Calculated properties

With r2SCAN, we obtain for ordered W$_{0.75}$Mo$_{0.25}$O$_3$ in No. 107 (remark: doubtful) a m$_e$* of 0.27 m0.

Calculations on orthorhombic GeS (-0.5% (100) biaxial strain) with rev-vdW-DF2 yield a m$_e$* of 0.25 m0.

With LDA, we obtain for NaYF$_4$ (sodium yttrium fluoride) in No. 166 a m$_e$* of 0.56 m0.

With RPBE, we obtain for In$_2$YAlN$_4$ (indium yttrium aluminum nitride) in No. 8 a m$_e$* of 0.15 m0.

With PBE, we obtain for tetragonal HfO$_2$ a m$_e$* of 0.86 m0.

With r2SCAN, we obtain for BP in No. 187 (+1% (0001) biaxial strain) a m$_e$* of 0.34 m0. Experimentally, unstrained BP (zincblende, F-43m) has an electron mass of 0.67 m_e (300 K).

With PBEsol, we obtain for ZnPbSSe in No. 156 a m$_e$* of 0.36 m0.

With PBE, we obtain for BaSr2Hf3O9 in Cmmm a m$_e$* of 0.48 m0.

Calculations on SMoO$_6$ in No. 85 with PBEsol (remark: doubtful) yield a m$_e$* of 0.99 m0.

Calculations on Mg4SnN4 in P-43m with revPBE yield a m$_e$* of 0.13 m0.

With BLYP, we obtain for LiZnPTe4 in I-4 a m$_e$* of 0.70 m0.

With r2SCAN, we obtain for GeHfO$_4$ in No. 186 a m$_e$* of 0.70 m0.

With WC, we obtain for Rb2TaNbO6 in Fm-3m (on the lattice of K2TaNbO6) a m$_e$* of 0.38 m0.

With GLLB-SC, we obtain for ordered Cd$_{0.5}$Zn$_{0.5}$Te in No. 156 ([1$\bar{1}$00] axis strained uniaxially by +1.6%) a m$_e$* of 0.10 m0.

Calculations on In2Al2P3As in R3m (-3.6% biaxial strain in the (0001) plane) with LAK yield a m$_e$* of 0.31 m0.

Calculations on Cs$_4$WTeO$_6$ in No. 143 with PBE (remark: doubtful) yield a m$_e$* of 2.28 m0.